formula & system & theory & remark & total electron-impact ionization cross section at 100 eV [Å²] & total electron-impact ionization cross section at 200 eV [Å²] & total electron-impact ionization cross section at 500 eV [Å²] & total electron-impact ionization cross section at 1000 eV [Å²] \\
\hline
gaseous SnFCl & name: chlorofluorotin & binary-encounter-Bethe (BEB) theory on Hartree-Fock orbitals with an ωB97M-V threshold & not checked against measurements & 7.32 & 5.80 & 3.41 & 2.07 \\